Calculated properties

RPBE//r2SCAN+rVV10 run on fluorinated α-Al2O3(0001), with 15.3 F per nm², reaction Al* + 3 F* + CO(g) → Al vacancy + AlF3(CO)(g) at a top Al atom (originally bonded to 3 O and 3 F), 1.37 nm² cell (remark: not checked against measurements) finished: overall reaction energy per atom removed = 1.94 eV
rev-vdW-DF2//r2SCAN+rVV10 run on a-SiO2 (4.1 F/nm²), etch step (*O)SiF3 + CF2(g) → SiF3-CF2-*O (CF2 inserting into the Si-O back bond; once the site has reacted with 1 HF), at a site with one Si that starts bonded to F at 1.56, F at 1.57, F at 1.57 and O at 1.61 Å, whose 1.61 Å bond breaks, 1.45 nm² cell (remark: r2SCAN+rVV10 missed its lab check on barriers; one patch of a glass that a learned potential made; one site of one small amorphous model; the surface is metastable, as it has a lower form) finished: activation barrier (from the adsorbed state) = 0.47 eV, transition-state energy (relative to the separated reactants) = 0.32 eV, reverse barrier = 1.32 eV, overall barrier (largest rise from any state to a later one) = 0.47 eV
HSE06 ΔSCF on r2SCAN+rVV10 geometries run on clean Si(100)-p(2×2) surface with asymmetric dimers, O atom (bonded to C; 4.1 Å above the adsorbate-free surface's top heavy atom) of intact adsorbed Mo(CO)6, coverage 0.85 per nm² (remark: its lab check passed, but had no case like this; at best metastable, as a reacted form is lower; less sure, as electrons probably drifted into a level that the hole pulls down) finished: core-level O 1s binding energy (from the vacuum level of the adsorbate-free surface, calibrated to one measured line) = 539.01 eV
r2SCAN ΔSCF on r2SCAN+rVV10 geometries run on adsorbate-free Mo (110) facet, Si atom (in C5H15N2Si; bonded to 2 N and C, and to 2 Mo of the surface) of reacted SiMe2(NMe2)2 (split into C5H15N2Si (on Mo) and CH3 (on Mo)), coverage 0.89 per nm² (remark: not checked against measurements; other products may be lower) finished: core-level Si 2p3/2 binding-energy shift (relative to Si bonded to 2 N and 2 C in gaseous SiMe2(NMe2)2, after adding the adsorbate-free surface's work function) = -1.00 eV, initial-state part of the Si 2p3/2 shift (relative to Si bonded to 2 N and 2 C in gaseous SiMe2(NMe2)2, after adding the adsorbate-free surface's work function) = 1.64 eV, final-state (screening) part of the Si 2p3/2 shift (relative to Si bonded to 2 N and 2 C in gaseous SiMe2(NMe2)2, after adding the adsorbate-free surface's work function) = -2.64 eV
RPBE//rev-vdW-DF2 run on Mo(NH2)(HF)F5 adsorbate on the mixed molybdenum/nitrogen termination of beta-Mo2N(001) (remark: the same calculation in rev-vdW-DF2 missed its lab check; some starts fell apart, so it may be short-lived) finished: formation energy (against Mo(s), HF(g), NH3(g) and H2(g)) = -3.73 eV
scalar-relativistic ωB97M-V run on an isolated pair of neutral Ne and Cs atoms, lowest electronic state found, relative to the separate atoms (remark: not checked against measurements) finished: interaction energy (0.6 Å apart) = 622.5 eV, interaction energy (0.7 Å apart) = 388.7 eV, interaction energy (0.8 Å apart) = 242.0 eV, interaction energy (0.9 Å apart) = 150.3 eV, interaction energy (1 Å apart) = 95.36 eV, interaction energy (1.1 Å apart) = 62.53 eV
RPA+rSE@PBEsol//r2SCAN+rVV10 run on AlCl3 adsorbed on the amorphous HfO2 surface carrying 6.7 OH per square nanometre, coverage 0.84 per nm², intact (remark: not checked against measurements; one small patch, and a learned potential made the glass; counts from the monomer, though the vapour can be largely dimers; a bond of the surface opens) finished: adsorption energy (negative if bound) = -2.81 eV
transition-state theory on r2SCAN+rVV10 run on amorphous TiO2 with 4.1 OH per nm², reaction O-[C4H12NSi]* + MoO2Cl2 → O-MoOCl2(O[C4H12NSi])* at a full inhibitor layer of bis(dimethylamino)dimethylsilane (bound by SiMe2(NMe2)2 + H* → SiC4H12N* + C2H7N; 2.0 per nm²), 1.46 nm² cell, gas at 10 Pa (remark: not checked against measurements; one patch of a glass that a learned potential made; with estimated vibrations) finished: log10 of the prefactor of the reaction from the adsorbed state in s⁻¹ (400 °C) = 12.2, log10 of the rate constant of the reaction from the adsorbed state in s⁻¹ (400 °C) = 3.7
ωB97M-V/SMD//B3LYP-D4 run on In-O hydrolysis step in acidic wet etching of In2O3 (modeled by the InF2(H2O)-OIn(OH)2(H2O) cluster) with aqueous H3O⁺, 3 further explicit waters, etchant at 1 mol/L, hydrolysis (remark: this method missed its lab check; includes the metal's uptake of water; the metal may hold too few waters; forms with a further bridge, which can be much lower, were left out) finished: electronic energy of the reactant complex relative to the separated reactants = -187.7 kJ/mol, electronic energy of the transition state relative to the separated reactants (In-O breaks) = -136.6 kJ/mol, electronic energy of the product complex relative to the separated reactants = -144.6 kJ/mol
r2SCAN with semicore states run on melt-quenched amorphous InGaZnO4 (quench rate 3 K/ps), O atom (bonded to 2 Ga and 1 Zn at 1.82 to 1.95 Å), defect-free, quenched sample 7 (remark: such values missed their lab check; a learned potential made the glass) finished: quadrupole coupling C_Q of ¹⁷O = 4.77 MHz
harmonic transition-state theory on rev-vdW-DF2 run on CHC(a) → CH(a) + C(a) on the ruthenium (10-15) surface (remark: this method missed its lab check on barriers) finished: log10 of the forward rate constant in s⁻¹ (200 °C) = -1.0, log10 of the forward rate constant in s⁻¹ (300 °C) = 1.4, log10 of the forward rate constant in s⁻¹ (400 °C) = 3.1, log10 of the backward rate constant in s⁻¹ (300 °C, per site at unit coverages) = 2.3
r2SCAN-D4//ωB97X-D3(BJ) run on gas-phase dissociative electron attachment e⁻ + Si(NH2)(OMe) → Si(NH2) + OCH3⁻ (remark: not checked against measurements) finished: thermochemical threshold energy at 0 K = 2.94 eV
RPBE ΔSCF on r2SCAN+rVV10 geometries run on adsorbate-free Cu (111) facet, Cl atom (bonded to 3 Cu of the surface) of reacted ZnCl2 (split into ClZn (on Cu) and Cl (on Cu)), coverage 1.14 per nm² (remark: not checked against measurements; other products may be lower) finished: core-level Cl 2p3/2 binding-energy shift (relative to Cl bonded to Zn in gaseous ZnCl2, after adding the adsorbate-free surface's work function) = -3.04 eV
harmonic transition-state theory on optB88-vdW//rev-vdW-DF2 run on decomposition of CHNH2* into CHNH* and H* over the Mo/Si-terminated (110) facet of MoSi2 in its tetragonal phase (remark: the same calculation in rev-vdW-DF2 missed its lab check on barriers) finished: log10 of the forward rate constant in s⁻¹ (200 °C) = 4.2, log10 of the forward rate constant in s⁻¹ (300 °C) = 5.7, log10 of the forward rate constant in s⁻¹ (400 °C) = 6.8, log10 of the backward rate constant in s⁻¹ (300 °C, per site at unit coverages) = -1.4
HSE06 on r2SCAN geometries run on a-In-Ga-O (cation ratio In:Ga = 2:1), In atom (bonded to 5 O at 2.03 to 2.46 Å), defect-free, quenched sample 1 (remark: such values missed their lab check, which had only other elements; a learned potential made the glass) finished: quadrupole coupling C_Q of ¹¹⁵In = 213 MHz
r2SCAN run on amorphous InGaZnO_x (In/Ga/Zn molar ratio 2/3/1), Ga atom (bonded to 4 O and 1 H; to 4 O without the defect; 1.83 Å from the defect) at interstitial H (charge -1; as H on metal; nearest metals In at 1.8 Å, Ga at 1.8 Å, Zn at 2.8 Å, Ga at 3.0 Å and In at 3.1 Å) (remark: such values missed their lab check; a learned potential made the glass; usually not the lowest form at this charge; the sign means little, as η is near 1) finished: quadrupole coupling C_Q of ⁷¹Ga = 19.3 MHz, field-gradient asymmetry η = 0.96
harmonic transition-state theory on optB88-vdW//rev-vdW-DF2 run on dissociation of adsorbed CH3N into adsorbed CH2N and H on the Ni/Si-terminated NiSi(111) surface (remark: the same calculation in rev-vdW-DF2 missed its lab check on barriers) finished: log10 of the forward rate constant in s⁻¹ (200 °C) = 2.7, log10 of the forward rate constant in s⁻¹ (300 °C) = 4.4, log10 of the forward rate constant in s⁻¹ (400 °C) = 5.6, log10 of the backward rate constant in s⁻¹ (300 °C, per site at unit coverages) = 2.7
r2SCAN+rVV10 run on bare NiAl(110), Cl atom (bonded to Al, and to Al of the surface) of intact adsorbed AlMe2Cl, coverage 1.08 per nm² finished: bond length Cl-Al = 2.36 Å, bond length Cl-Al (to the surface) = 2.34 Å, height above the adsorbate-free surface's top heavy atom = 2.5 Å
ωB97X-D3(BJ) run on gaseous Hf(O)H⁻, singlet, anion of: hydridooxohafnium finished: Hf-O distance = 1.768 Å, Hf-H distance = 1.937 Å, H-Hf-O angle = 109 degrees
HSE06 run on monoclinic HfZrO4 [Pc], Mg replacing Hf, net spin 1 μB at charge +1 and 0 μB at charge 0, in a metastable form at charge 0 (remark: the same atoms are lower as another defect; the host also self-traps holes; such energies were too low in their lab check) finished: vertical photoionization energy (hole release from charge +1) = 2.32 eV
rev-vdW-DF2 run on reaction WCp2* + O* → W(Cp)* + cyclo[CH(O)CHCHCHCH]* on W(110) (remark: this method missed its lab check; the saddle is only one stage's, and another may be higher; DFT didn't follow the whole path) finished: activation barrier from the separately adsorbed reactants = 2.30 eV
LDA run on a 4-layer stack of BN in Ab Bc Ca Bc stacking, sites lettered from the bottom, anions in capitals (remark: not checked against measurements) finished: spacing between the facing atomic planes of layers 1 and 2 (from the bottom) = 3.228 Å, spacing between the facing atomic planes of layers 2 and 3 (from the bottom) = 3.233 Å, spacing between the facing atomic planes of layers 3 and 4 (from the bottom) = 3.227 Å
TASK on r2SCAN geometries run on Ia-3 In2O3 with 9.5×10²⁰ F atoms/cm³ occupying 2.08% of the O positions, periodic array of neutral dopants, at the undoped r2SCAN lattice, no spin-orbit coupling (remark: the same calculation in HSE06 missed its lab check) finished: calculated change in the band gap (undoped host with as many electrons in jellium) = -0.053 eV, rise of the absorption edge (undoped host with as many electrons in jellium) = 1.084 eV, optical effective mass (undoped host with as many electrons in jellium) = 0.395 m_e, unscreened plasma energy (undoped host with as many electrons in jellium) = 1.83 eV
DD-PBE0 on HSE06 geometries run on beta-Ga2O3 [C2/m], N on O's site, charge 0, spin 1/2, on the O site with 3 Ga at a mean 1.87 Å, about Cs symmetry, nucleus: O with 3 Ga at 1.84 to 1.95 Å, 2.99 Å from the atom with the most spin, mean of 2 alike finished: isotropic ¹⁷O hyperfine coupling a = -1.30 MHz, axial ¹⁷O hyperfine coupling b (A∥ = a + 2b) = -2.03 MHz, quadrupole coupling eQVzz/h of ¹⁷O = 5.22 MHz, net spin on the atom (in its Voronoi cell) = 0.009 electrons
r2SCAN run on magnesium on the indium site with added hydrogen near the interface of a-Al2O3 on a-In3GaZn2O8, 2.4 Å into the amorphous In3GaZn2O8 from interface 1 (remark: one site in one model; a metastable level in HSE06; the glass itself may hold the carrier; the same calculation in HSE06 missed its lab check) finished: transition level above valence band of amorphous In3GaZn2O8 (+2/+1) = 0.35 eV
PBEsol run on cubic Rh [Fm-3m], iridium replacing rhodium at the 60-degree (1/2)⟨110⟩ dislocation, Burgers vector 1/2⟨110⟩, line along ⟨110⟩, glide plane (111), one defect per 8.0 Å of line (remark: the same calculation in r2SCAN missed its lab check in other metals) finished: binding energy to the dislocation (positive if they attract) = 0.03 eV
PBEsol on HSE06 geometries run on model 2 of the SiO2/Si(001) interface, regular Si-Si bond with added H (charge -1; 1.6 Å into the Si from the interface; nearest its centre are Si at 1.0 Å, H at 1.2 Å and Si at 1.6 Å) in a stack (remark: atoms' shifts narrowly missed their lab check; one small model of the interface) finished: initial-state Si 2p binding-energy shift caused by the defect (one atom 4.0 Å from the defect's centre) = -0.65 eV, initial-state Si 2p binding-energy shift caused by the defect (one atom 4.1 Å from the defect's centre) = -0.29 eV, initial-state O 1s binding-energy shift caused by the defect (one atom 4.2 Å from the defect's centre) = -0.34 eV, initial-state Si 2p binding-energy shift caused by the defect (one atom 4.4 Å from the defect's centre) = -0.33 eV, initial-state Si 2p binding-energy shift caused by the defect (one atom 4.6 Å from the defect's centre) = -0.33 eV, initial-state Si 2p binding-energy shift caused by the defect (one atom 4.9 Å from the defect's centre) = -0.34 eV
HSE06 on r2SCAN geometries run on Ga-doped SiGe (F-43m, 8.7×10²⁰ cm⁻³, 3.7% of Si sites substituted), ordered alloy, periodic array of neutral dopants, at the undoped r2SCAN lattice, no spin-orbit coupling (remark: not checked against measurements) finished: band velocity relative to the undoped band's (corrected for the array's band folding, at the Fermi surface) = 1.01, spectral weight kept by the unfolded band (at the Fermi surface) = 91 %, share of the band on Ga (at the Fermi surface) = 5.5 %, share of the band on the replaced atom before doping (at the Fermi surface) = 1.5 %
r2SCAN-D4/SMD//B3LYP-D4 run on aqueous-phase attack of the H2F3⁻ ion that cleaves the Si–N bond of Si(NH2)2F-NHSiH3 (a cluster representing silicon nitride), 3 further explicit waters, etchant at 1 mol/L, associative path (remark: this method missed its lab check; the change with temperature is unreliable; probably overstates the barrier, as another protonated group would leave first; ωB97M-V's Si-N barriers are far below those from measured etch rates) finished: log10 of the Eyring rate per bond in s⁻¹ (80 °C, 1 mol/L of etchant) = 6.7
r2SCAN ΔSCF on r2SCAN+rVV10 geometries run on hydroxylated m-ZrO2(-111) at a bridging OH coverage of 4.5 nm⁻², surface O atom (bonded to H and Zr; accepting an H bond from N; 0.8 Å above the adsorbate-free surface's top heavy atom) beside intact adsorbed aniline, coverage 0.75 per nm² (remark: its lab check passed, but had no case like this; a bond of the surface opens) finished: core-level O 1s binding energy (from the vacuum level of the adsorbate-free surface, calibrated to one measured line) = 535.24 eV, core-level O 1s binding-energy shift (relative to the substrate's own line) = 0.58 eV, initial-state part of the O 1s shift (relative to the substrate's own line) = -0.50 eV, final-state (screening) part of the O 1s shift (relative to the substrate's own line) = 1.08 eV
scalar-relativistic r2SCAN run on aluminum–barium neutral-atom pair in isolation, lowest electronic state found, spin-unrestricted finished: net number of unpaired spins (2 Å apart) = 1, net number of unpaired spins (2.2 Å apart) = 1, net number of unpaired spins (2.4 Å apart) = 3, net number of unpaired spins (2.6 Å apart) = 3
B2GP-PLYP-D3(BJ)//ωB97X-D3(BJ) run on Mo(CO)4(N2)(g) dissociating to Mo(CO)3(N2)(g) and CO(g) (remark: not checked against measurements) finished: bond dissociation energy at 0 K = 1.65 eV